Relaxed structures from a DFT study of interstitial O near the interface of amorphous HfO2 on amorphous In3GaZn2O8

They can include metastable forms and reference structures, such as a clean host or a free molecule. Learned potentials proposed many of the starting structures, and made any amorphous part.

A periodic cell (Ga10Hf40In30O161Zn20, charge -2), relaxed in r2SCAN:
261
Lattice="11 0 0 0 11 0 0 0 26.6804" pbc="T T T"
O 7.956 0.968 0.004
O 4.374 5.811 0.316
In 1.756 9.271 0.258
O 5.053 0.103 0.598
O 3.509 8.303 0.746
Ga 0.842 4.105 0.772
In 9.639 1.869 0.956
O 10.541 5.424 0.966
Zn 5.027 1.965 1.129
O 0.47 7.786 1.15
O 7.026 5.355 1.408
Zn 6.94 7.441 1.416
O 7.424 9.664 1.476
O 8.89 7.372 1.636
In 9.623 9.417 1.797
O 0.705 10.222 1.91
In 1.881 0.968 2.005
O 0.597 2.64 1.952
O 1.976 5.078 1.994
In 4.879 9.541 1.973
In 3.673 6.549 2.105
Zn 7.211 0.478 2.16
In 8.891 5.283 2.339
Zn 5.948 4.169 2.417
Ga 0.751 6.459 2.441
O 9.233 0.432 2.486
O 3.555 2.185 2.467
O 6.43 2.322 2.516
O 9.142 3.219 2.767
O 5.406 7.639 2.764
O 3.132 10.426 2.959
Zn 3.033 3.842 3.306
O 2.134 7.347 3.331
O 4.617 5.048 3.449
O 5.802 10.757 3.526
O 10.52 5.918 3.696
In 1.532 9.259 3.696
Zn 4.245 0.874 3.852
O 10.264 9.1 3.895
Zn 7.747 2.43 3.966
In 10.992 3.392 3.997
O 7.883 5.623 4.237
O 0.689 1.278 4.272
In 9.936 0.138 4.511
In 9.229 7.383 4.648
In 5.767 6.586 4.66
O 1.852 3.968 4.793
O 7.277 8.101 4.88
O 8.004 0.702 4.954
In 6.633 9.959 5.292
O 3.488 1.345 5.507
O 9.768 3.635 5.639
O 7.025 3.092 5.676
O 3.832 6.911 5.67
Ga 8.065 4.643 5.85
O 1.833 9.318 5.752
In 1.527 1.125 6.236
In 2.595 5.277 6.229
O 4.731 9.708 6.303
O 6.295 5.508 6.359
O 10.636 0.026 6.513
O 9.881 7.922 6.54
Ga 3.338 8.472 6.505
Ga 4.247 0.398 6.916
Zn 5.475 3.578 6.864
In 7.602 1.42 6.96
Zn 0.299 9.156 6.965
O 7.436 10.343 7.189
O 5.547 1.566 7.421
O 8.796 5.296 7.439
O 3.808 4.23 7.496
O 0.979 5.518 7.459
In 10.551 3.956 7.668
O 2.711 0.269 7.895
O 0.832 2.237 7.911
Ga 9.1 7.041 7.914
O 9.057 2.305 8.073
Zn 6.321 6.038 8.178
O 2.805 8.072 8.224
In 10.283 0.558 8.559
O 7.492 7.537 8.718
O 6.311 4.052 8.793
O 0.465 9.743 8.84
Zn 1.438 6.701 8.961
In 6.993 9.646 9.074
O 10.362 6.995 9.261
Zn 5.403 1.287 9.441
Zn 2.088 1.907 9.362
In 2.615 9.756 9.511
In 4.289 4.423 9.559
O 4.97 10.358 9.555
O 7.274 1.176 9.702
O 9.017 10.003 9.701
In 7.989 3.317 9.755
O 10.002 4.198 9.786
O 5.242 6.396 9.83
O 3.954 2.404 9.876
O 2.614 5.599 10.193
Ga 10.461 8.77 10.219
O 10.392 1.178 10.514
O 1.294 7.986 10.645
O 2.273 0.413 10.731
Ga 9.738 5.867 10.741
In 6.958 7.031 11.022
O 1.607 2.914 11.149
In 3.715 7.132 11.13
O 7.949 5.211 11.157
O 6.645 9.077 11.156
In 8.505 0.517 11.263
O 9.1 7.615 11.306
O 3.536 9.118 11.491
In 10.566 2.989 11.641
Ga 5.134 10.088 11.56
O 8.449 2.648 11.77
Zn 0.728 0.341 11.85
In 3.528 1.88 11.927
O 10.737 9.65 12.014
O 4.044 4.039 12.069
In 1.997 4.727 12.071
O 10.829 5.213 12.115
O 5.409 0.864 12.204
O 5.364 6.745 12.554
In 1.266 8.28 12.714
Zn 7.961 4.15 12.904
O 2.573 6.533 13.055
In 9.07 8.751 13.083
O 8.06 10.672 13.077
O 10.763 1.434 13.151
Ga 4.913 5.089 13.284
O 2.579 0.97 13.559
O 5.172 9.816 13.621
O 10.637 7.459 13.802
O 1.129 3.833 13.869
O 6.348 4.138 13.858
Zn 5.798 8.017 14.044
O 7.66 7.674 14.081
Hf 6.316 0.398 14.237
Hf 10.878 5.519 14.28
Zn 3.338 10.33 14.308
O 9.171 4.439 14.372
O 2.261 8.734 14.464
Zn 9.726 0.655 14.692
Hf 1.14 1.967 14.729
O 4.236 5.287 15.001
O 5.207 1.938 15.077
Hf 3.032 7.009 15.3
O 8.01 0.489 15.437
O 0.432 10.883 15.355
O 1.375 5.881 15.633
Zn 8.197 6.74 15.626
O 10.395 2.36 15.686
O 4.824 7.948 15.73
Hf 5.744 3.919 15.829
O 5.755 10.683 16.108
O 2.43 2.338 16.211
O 9.907 5.917 16.155
O 3.043 10.626 16.266
O 7.443 2.87 16.425
Hf 9.265 3.83 16.445
O 6.847 5.497 16.445
Hf 4.243 1.142 16.777
Hf 1.272 9.721 16.757
O 2.222 7.864 17.017
O 7.627 7.994 17.085
Hf 5.78 8.934 17.236
O 4.475 3.452 17.343
Hf 7.772 0.994 17.364
O 10.676 8.293 17.419
Hf 0.551 6.386 17.5
O 0.165 4.115 17.584
O 9.468 10.727 17.712
Hf 2.15 3.395 17.96
O 5.858 1.328 18.218
O 9.229 2.142 18.246
O 8.7 4.721 18.215
O 2.184 5.475 18.287
Hf 7.085 5.989 18.413
Hf 8.999 8.846 18.418
O 3.311 1.618 18.521
O 5.37 7.379 18.509
O 7.205 10.122 18.543
O 4.541 9.886 18.593
O 1.245 10.614 18.552
O 0.881 2.143 19.116
Hf 10.484 0.6 19.267
O 6.116 4.611 19.324
Hf 4.974 2.993 19.441
Hf 10.08 3.706 19.449
O 10.833 5.881 19.529
O 8.389 7.165 19.517
Hf 3.859 8.206 19.673
O 3.041 3.812 19.804
O 1.81 7.696 19.948
Hf 5.984 10.957 20.049
Hf 2.455 0.757 20.129
O 10.041 9.466 20.063
O 6.762 2.067 20.396
Hf 1.853 5.536 20.402
O 4.423 1.14 20.743
O 9.808 1.965 20.709
O 3.961 6.424 20.661
O 8.696 4.471 20.794
O 2.764 9.841 20.872
O 5.134 9.138 21.037
O 0.619 0.234 21.055
O 0.476 4.005 21.067
Hf 9.415 6.326 21.157
Hf 0.786 9.052 21.21
O 7.385 10.661 21.395
O 5.008 3.648 21.469
O 2.298 2.004 21.82
Hf 7.22 3.391 21.785
O 0.117 7.101 21.954
Hf 0.294 2.188 22.094
O 8.138 7.653 22.075
O 6.582 5.335 22.436
Hf 4.55 5.575 22.378
O 2.353 5.665 22.416
Hf 8.31 9.547 22.64
Hf 4.149 2.188 22.723
Hf 3.92 9.263 22.699
O 10.307 9.472 22.833
O 2.018 8.596 22.902
O 9.085 5.547 23.132
O 4.259 0.137 23.205
O 8.815 2.736 23.22
O 6.207 2.315 23.329
O 4.819 7.48 23.328
O 4.001 4.084 23.675
Hf 1.372 6.824 23.703
O 0.668 0.696 23.776
O 0.424 3.262 23.849
Hf 7.432 6.631 23.809
O 7.409 8.678 24.272
O 8.678 10.961 24.273
Hf 9.724 4.24 24.528
Hf 7.588 1.739 24.662
O 3.254 1.9 24.675
Hf 10.57 10.267 24.708
O 3.766 9.285 24.929
O 6.186 0.196 24.988
O 0.043 5.901 24.964
O 5.825 5.857 24.961
O 2.873 6.307 24.984
Hf 1.187 1.928 25.303
O 0.619 8.51 25.263
Hf 4.18 0.196 25.351
O 8.094 3.504 25.552
Hf 3.841 4.359 25.63
O 8.495 6.229 25.551
Hf 4.522 7.417 25.568
Hf 7.362 9.899 26.06
O 10.864 0.607 26.236
O 10.626 3.167 26.232
O 2.184 3.539 26.337
Zn 6.791 4.731 26.273
O 9.355 9.162 26.253
O 5.304 3.24 26.424
Hf 10.136 7.119 26.359
O 6.084 8.329 26.531
O 2.397 0.339 26.564

A periodic cell (Ga10Hf40In30O161Zn20, charge -1, net moment 1 μB), relaxed in r2SCAN:
261
Lattice="11 0 0 0 11 0 0 0 26.6804" pbc="T T T"
In 1.681 9.26 0.227
O 4.323 5.733 0.318
O 4.991 0.069 0.566
O 3.438 8.273 0.706
Ga 0.813 4.095 0.755
In 9.585 1.858 0.917
O 10.506 5.414 0.947
Zn 5.023 1.937 1.095
O 0.408 7.788 1.118
O 6.981 5.34 1.441
Zn 6.905 7.431 1.452
O 7.407 9.656 1.474
O 8.854 7.365 1.604
In 9.588 9.418 1.766
O 0.551 2.62 1.923
In 4.825 9.514 1.944
O 0.667 10.223 1.884
In 1.846 0.963 1.994
O 1.928 5.056 2
In 3.634 6.519 2.091
Zn 7.182 0.444 2.204
In 8.863 5.282 2.337
O 3.531 2.177 2.431
Ga 0.709 6.458 2.409
O 9.204 0.437 2.469
O 6.396 2.301 2.512
Zn 5.912 4.15 2.459
O 9.113 3.217 2.763
O 5.351 7.626 2.768
O 3.093 10.421 2.939
Zn 3.001 3.82 3.304
O 2.095 7.346 3.297
O 4.576 5.037 3.472
O 5.764 10.727 3.518
O 10.49 5.93 3.682
In 1.501 9.253 3.689
Zn 4.221 0.866 3.823
O 10.239 9.107 3.88
Zn 7.723 2.434 3.961
In 10.968 3.395 3.977
O 7.866 5.632 4.243
O 0.671 1.281 4.257
In 9.919 0.142 4.499
In 5.743 6.59 4.663
In 9.213 7.393 4.654
O 1.83 3.941 4.806
O 7.984 0.703 4.949
O 7.256 8.108 4.873
In 6.612 9.963 5.297
O 3.477 1.353 5.483
O 9.771 3.657 5.642
O 7.029 3.104 5.68
O 3.813 6.919 5.679
O 1.821 9.312 5.75
Ga 8.067 4.658 5.853
In 1.518 1.168 6.223
In 2.589 5.272 6.219
O 4.718 9.72 6.317
O 6.292 5.521 6.367
O 10.633 0.053 6.512
O 9.877 7.941 6.545
Ga 3.326 8.482 6.514
Ga 4.236 0.421 6.897
Zn 5.478 3.599 6.868
In 7.608 1.434 6.963
Zn 0.292 9.183 6.968
O 7.427 10.358 7.195
O 5.543 1.581 7.414
O 3.804 4.241 7.504
O 8.798 5.314 7.45
O 0.995 5.537 7.474
In 10.56 3.981 7.664
O 2.711 0.308 7.896
O 0.838 2.262 7.924
Ga 9.126 7.055 7.931
O 9.063 2.329 8.083
Zn 6.343 6.066 8.178
O 2.821 8.1 8.252
In 10.302 0.585 8.562
O 7.519 7.557 8.744
O 6.318 4.083 8.803
O 0.48 9.766 8.852
Zn 1.459 6.729 8.972
In 7.006 9.672 9.084
O 10.394 7.022 9.276
Zn 5.399 1.31 9.424
Zn 2.118 1.938 9.359
In 2.626 9.797 9.516
In 4.297 4.462 9.558
O 4.958 10.381 9.585
O 7.271 1.206 9.697
O 9.035 10.03 9.722
In 8.004 3.358 9.754
O 10.034 4.236 9.798
O 5.261 6.428 9.834
O 3.971 2.443 9.893
O 2.635 5.646 10.233
Ga 10.496 8.799 10.248
O 10.415 1.201 10.523
O 2.3 0.453 10.745
O 1.311 8.017 10.697
Ga 9.79 5.905 10.77
In 6.999 7.062 11.01
In 3.751 7.184 11.129
In 8.508 0.558 11.246
O 1.643 2.958 11.195
O 7.995 5.254 11.168
O 6.639 9.095 11.157
O 9.151 7.658 11.327
In 10.593 3.029 11.604
O 3.531 9.155 11.57
Ga 5.141 10.123 11.568
O 8.479 2.685 11.77
Zn 0.751 0.39 11.856
In 3.558 1.915 11.942
O 4.06 4.076 12.097
In 2.029 4.783 12.113
O 10.792 9.696 12.069
O 5.434 0.888 12.223
O 10.866 5.24 12.166
O 5.4 6.772 12.553
In 1.336 8.347 12.776
Zn 8.038 4.204 12.908
O 8.064 10.694 13.044
In 9.121 8.794 13.098
O 10.826 1.515 13.168
O 2.614 6.601 13.151
Ga 4.974 5.114 13.276
O 2.63 1.008 13.601
O 5.2 9.845 13.649
O 6.399 4.137 13.828
O 10.694 7.505 13.851
O 1.226 3.937 13.967
Zn 5.861 8.048 14.024
O 7.716 7.697 14.072
Hf 6.368 0.401 14.229
O 9.209 4.551 14.402
Hf 10.954 5.587 14.355
Zn 3.385 10.358 14.353
O 2.242 8.773 14.647
Zn 9.793 0.722 14.689
Hf 1.198 2.038 14.732
O 4.308 5.308 15.012
O 5.24 1.944 15.066
Hf 3.147 7.014 15.345
O 8.095 0.424 15.413
O 0.513 10.969 15.385
Zn 8.257 6.731 15.587
O 10.435 2.418 15.694
O 4.901 7.997 15.708
Hf 5.818 3.903 15.795
O 1.445 6.004 15.777
O 5.828 10.719 16.148
O 9.965 5.934 16.238
O 2.463 2.366 16.265
O 3.14 10.669 16.321
O 7.5 2.815 16.379
Hf 9.268 3.859 16.449
O 6.965 5.442 16.407
Hf 1.349 9.744 16.698
Hf 4.335 1.2 16.794
O 7.664 7.949 17.074
Hf 7.845 0.938 17.334
O 4.597 3.421 17.345
O 2.533 7.906 17.265
O 10.796 8.28 17.339
Hf 5.851 8.951 17.277
O 0.183 4.123 17.628
Hf 0.56 6.377 17.619
O 9.563 10.696 17.69
Hf 2.085 3.323 18.004
O 5.946 1.309 18.237
O 8.674 4.654 18.237
O 9.242 2.076 18.305
Hf 7.093 5.995 18.38
O 5.32 7.276 18.371
Hf 9.076 8.822 18.362
O 2.246 5.438 18.453
O 7.274 10.084 18.482
O 1.378 10.59 18.522
O 3.383 1.684 18.594
O 4.636 9.756 18.755
O 0.897 2.087 19.105
Hf 3.528 8.028 19.186
Hf 10.527 0.521 19.32
O 6.11 4.649 19.346
Hf 5.109 2.948 19.423
Hf 10.047 3.659 19.485
O 10.716 5.838 19.533
O 8.369 7.174 19.494
O 3.019 3.991 19.819
O 1.53 7.671 19.79
O 10.198 9.385 19.939
Hf 6.268 0.017 20.148
Hf 2.631 0.547 20.091
O 6.829 2.119 20.413
Hf 1.632 5.658 20.561
O 3.81 6.629 20.627
O 4.551 1.068 20.753
O 9.923 1.917 20.761
O 8.684 4.452 20.816
O 2.994 9.577 20.768
O 0.792 0.116 21.041
O 8.059 10.81 20.967
O 0.478 3.998 21.061
Hf 9.33 6.333 21.188
Hf 0.772 8.995 21.243
O 4.947 3.627 21.407
O 2.389 2.017 21.619
O 5.867 9.671 21.707
Hf 7.21 3.44 21.859
O 0.153 6.975 21.902
Hf 0.431 2.134 22.058
O 8.054 7.666 22.057
Hf 4.484 5.571 22.242
O 6.517 5.325 22.425
O 2.338 5.659 22.46
Hf 8.013 9.609 22.518
Hf 4.049 9.22 22.646
Hf 4.139 2.175 22.72
O 10.129 9.404 22.747
O 2.03 8.57 22.872
O 9.016 5.567 23.132
O 4.006 0.13 23.195
O 6.145 2.259 23.288
O 8.671 2.805 23.259
O 4.835 7.383 23.274
O 4.012 4.111 23.625
O 0.642 0.66 23.713
O 0.359 3.215 23.799
Hf 7.347 6.652 23.818
Hf 1.369 6.856 23.777
O 8.554 10.983 24.162
O 7.277 8.661 24.297
Hf 9.669 4.234 24.527
Hf 10.443 10.24 24.585
Hf 7.5 1.738 24.701
O 3.224 1.951 24.662
O 10.994 5.894 24.947
O 3.828 9.225 24.85
O 6.092 0.189 24.954
O 5.816 5.843 25.01
O 2.835 6.296 25.01
O 0.556 8.508 25.205
Hf 4.092 0.168 25.311
Hf 1.12 1.899 25.284
O 8.443 6.207 25.54
O 8.091 3.477 25.625
Hf 3.824 4.29 25.594
Hf 4.504 7.371 25.578
O 10.765 0.583 26.144
Hf 7.271 9.877 26.054
O 10.604 3.152 26.204
O 9.278 9.155 26.189
O 5.313 3.167 26.342
O 2.141 3.517 26.312
Zn 6.772 4.715 26.307
Hf 10.065 7.117 26.336
O 2.323 0.317 26.507
O 6.005 8.319 26.605
O 7.894 0.931 26.658

A periodic cell (Ga10Hf40In30O161Zn20, charge -1, net moment 1 μB), relaxed in r2SCAN:
261
Lattice="11 0 0 0 11 0 0 0 26.6804" pbc="T T T"
O 4.369 5.786 0.325
In 1.751 9.257 0.266
O 5.064 0.066 0.572
O 3.507 8.285 0.74
Ga 0.84 4.095 0.761
In 9.63 1.862 0.949
O 10.533 5.411 0.958
Zn 5.049 1.929 1.121
O 0.455 7.778 1.143
O 7.019 5.332 1.42
Zn 6.931 7.42 1.423
O 7.423 9.662 1.483
O 8.881 7.361 1.611
In 9.623 9.407 1.797
O 0.592 2.626 1.936
O 0.704 10.215 1.907
In 1.88 0.96 1.998
O 1.968 5.065 1.989
In 4.874 9.528 1.976
In 3.67 6.531 2.113
Zn 7.218 0.449 2.228
In 8.889 5.276 2.345
Zn 5.947 4.148 2.445
Ga 0.747 6.45 2.433
O 9.237 0.425 2.481
O 3.562 2.172 2.451
O 6.437 2.301 2.515
O 9.144 3.211 2.765
O 5.402 7.627 2.764
O 3.129 10.417 2.951
Zn 3.031 3.823 3.303
O 2.129 7.342 3.321
O 4.612 5.035 3.459
O 5.793 10.738 3.538
O 10.514 5.92 3.691
In 1.531 9.252 3.701
Zn 4.239 0.865 3.85
O 10.262 9.093 3.893
Zn 7.755 2.436 3.972
In 10.993 3.384 3.993
O 7.882 5.62 4.239
O 0.69 1.273 4.266
In 9.938 0.132 4.512
In 5.766 6.583 4.665
In 9.232 7.379 4.662
O 1.852 3.958 4.79
O 8.003 0.696 4.948
O 7.278 8.098 4.879
In 6.633 9.951 5.309
O 3.487 1.344 5.503
O 9.77 3.634 5.637
O 7.028 3.093 5.677
O 3.831 6.91 5.672
O 1.836 9.312 5.756
Ga 8.068 4.644 5.854
In 1.527 1.135 6.234
In 2.596 5.271 6.224
O 4.733 9.707 6.317
O 6.299 5.508 6.364
O 10.641 0.029 6.514
O 9.883 7.928 6.549
Ga 3.341 8.469 6.513
Ga 4.246 0.402 6.913
Zn 5.477 3.581 6.867
In 7.608 1.424 6.958
Zn 0.304 9.16 6.971
O 7.445 10.348 7.197
O 5.55 1.567 7.419
O 8.803 5.301 7.441
O 3.808 4.23 7.499
O 0.985 5.521 7.461
In 10.556 3.961 7.666
O 2.714 0.279 7.899
O 0.834 2.242 7.914
Ga 9.11 7.043 7.925
O 9.059 2.31 8.078
Zn 6.328 6.045 8.18
O 2.813 8.077 8.238
In 10.287 0.562 8.559
O 7.502 7.541 8.731
O 6.313 4.061 8.797
O 0.471 9.748 8.847
Zn 1.444 6.707 8.962
In 7 9.654 9.082
O 10.375 7.001 9.271
Zn 5.404 1.293 9.434
Zn 2.101 1.913 9.356
In 2.619 9.766 9.515
In 4.292 4.434 9.558
O 4.969 10.362 9.571
O 7.273 1.183 9.708
O 9.024 10.008 9.712
In 7.992 3.326 9.756
O 10.011 4.21 9.79
O 5.247 6.406 9.832
O 3.961 2.414 9.88
O 2.62 5.614 10.206
Ga 10.473 8.776 10.229
O 10.399 1.182 10.514
O 2.283 0.424 10.737
O 1.305 7.996 10.664
Ga 9.753 5.876 10.754
In 6.971 7.04 11.014
In 3.723 7.15 11.126
O 1.619 2.927 11.158
O 7.961 5.223 11.163
O 6.648 9.083 11.166
In 8.508 0.527 11.262
O 9.116 7.625 11.317
O 3.536 9.13 11.527
In 10.576 3 11.616
Ga 5.138 10.098 11.562
Zn 0.732 0.351 11.842
O 8.462 2.659 11.773
In 3.535 1.89 11.928
O 10.75 9.662 12.032
O 4.046 4.05 12.075
In 2.005 4.744 12.079
O 10.838 5.218 12.136
O 5.415 0.87 12.218
O 5.372 6.751 12.554
In 1.285 8.304 12.733
Zn 7.987 4.167 12.905
O 10.778 1.455 13.149
O 2.571 6.552 13.097
In 9.086 8.761 13.089
O 8.069 10.684 13.078
Ga 4.936 5.09 13.275
O 2.594 0.982 13.57
O 5.182 9.823 13.637
O 6.363 4.124 13.846
O 10.659 7.469 13.828
O 1.16 3.857 13.893
Zn 5.816 8.021 14.034
O 7.677 7.691 14.091
Hf 6.325 0.406 14.228
Hf 10.909 5.536 14.305
Zn 3.349 10.335 14.306
O 9.173 4.497 14.392
O 2.238 8.753 14.529
Zn 9.733 0.67 14.677
Hf 1.146 1.983 14.71
O 4.259 5.291 14.998
O 5.202 1.941 15.087
Hf 3.055 7.001 15.302
O 8.024 0.49 15.43
O 0.435 10.896 15.359
Zn 8.23 6.738 15.613
O 10.402 2.385 15.679
O 1.412 5.866 15.694
O 4.834 7.957 15.72
Hf 5.759 3.921 15.815
O 5.776 10.703 16.122
O 2.422 2.341 16.227
O 9.943 5.936 16.193
O 3.061 10.647 16.27
O 7.451 2.865 16.422
Hf 9.261 3.843 16.44
O 6.874 5.494 16.425
Hf 1.301 9.718 16.718
Hf 4.259 1.162 16.785
O 2.269 7.843 17.067
O 7.624 7.982 17.085
Hf 5.782 8.943 17.226
O 4.505 3.448 17.344
Hf 7.78 0.982 17.351
O 10.698 8.29 17.409
Hf 0.58 6.411 17.53
O 0.17 4.127 17.596
O 9.469 10.72 17.702
Hf 2.093 3.365 17.945
O 5.87 1.321 18.22
O 9.242 2.132 18.242
O 8.677 4.707 18.217
O 2.239 5.432 18.417
Hf 7.084 6.012 18.389
Hf 9.005 8.841 18.405
O 5.347 7.388 18.496
O 7.21 10.108 18.54
O 1.261 10.636 18.519
O 3.325 1.697 18.562
O 4.526 9.908 18.576
O 0.888 2.151 19.129
Hf 10.488 0.592 19.253
O 6.081 4.659 19.313
Hf 5.07 2.975 19.412
Hf 10.054 3.706 19.451
O 10.774 5.898 19.502
O 8.371 7.177 19.514
Hf 3.807 8.208 19.615
O 2.988 3.983 19.802
O 1.716 7.741 19.869
Hf 5.975 10.905 20.05
Hf 2.475 0.707 20.104
O 10.036 9.487 20.051
O 6.78 2.12 20.369
Hf 1.688 5.694 20.528
O 4.445 1.11 20.731
O 9.818 1.955 20.707
O 3.856 6.51 20.71
O 8.669 4.477 20.785
O 2.759 9.801 20.851
O 0.642 0.225 21.043
O 5.128 9.13 20.996
O 0.425 4.038 21.075
Hf 9.373 6.323 21.164
Hf 0.768 9.066 21.215
O 4.94 3.638 21.424
O 7.371 10.671 21.409
O 2.319 2.054 21.717
Hf 7.225 3.398 21.811
O 0.173 7.012 21.88
Hf 0.317 2.189 22.069
O 8.106 7.648 22.071
O 6.549 5.309 22.434
Hf 4.516 5.553 22.358
O 2.327 5.638 22.476
Hf 8.296 9.541 22.646
Hf 4.151 2.164 22.714
Hf 3.929 9.216 22.68
O 10.302 9.413 22.826
O 2.013 8.574 22.881
O 9.054 5.551 23.129
O 4.23 0.103 23.177
O 8.777 2.747 23.207
O 6.184 2.299 23.305
O 4.843 7.445 23.325
O 0.663 0.687 23.745
O 4.005 4.067 23.671
O 0.404 3.247 23.828
Hf 7.39 6.628 23.817
Hf 1.37 6.831 23.764
O 8.686 10.965 24.243
O 7.395 8.676 24.271
Hf 9.707 4.233 24.523
O 3.237 1.872 24.64
Hf 7.572 1.724 24.657
Hf 10.566 10.261 24.7
O 3.775 9.254 24.909
O 6.176 0.182 24.961
O 5.811 5.828 24.978
O 0.015 5.894 24.962
O 2.861 6.308 25.004
Hf 4.168 0.168 25.331
Hf 1.179 1.919 25.287
O 0.618 8.5 25.256
O 8.086 3.489 25.546
O 8.468 6.222 25.544
Hf 3.855 4.338 25.632
Hf 4.525 7.401 25.588
Hf 7.347 9.901 26.074
O 10.864 0.595 26.217
O 10.62 3.156 26.216
O 9.344 9.162 26.24
O 2.18 3.528 26.316
Zn 6.791 4.71 26.289
O 5.306 3.196 26.399
Hf 10.104 7.112 26.366
O 2.397 0.321 26.549
O 6.088 8.31 26.535
O 7.959 0.955 26.656
